Q: What does r²SCAN+rVV10+SOC give for P on N's site beside a vacancy of N in free-standing monolayer h-BN (remark: the conduction band edge is a weakly bound state; such values missed their lab check)?
A: The transition level ε(0/1+) measured down from the CBM is 4.04 eV and the transition level ε(1−/0) measured down from the CBM is 1.72 eV.

Task: estimate the HISS result for Cl on O's site in amorphous InGaZnO4 of low density (5.24 g/cm³) (at an O site originally bonded to Ga at 1.86 Å, Ga at 1.90 Å, Zn at 2.03 Å, Zn at 2.27 Å) (remark: a learned potential made the glass; not checked against measurements; one site in one model; one of its charges may have a lower form; the ion has left its site, so it's more like an interstitial near a neutral vacancy; it settled at another place or with other bonds; includes a lasting rearrangement of the glass; a lower form of another sort isn't counted).
Answer: transition level ε(1−/1+) measured down from the CBM -0.21 eV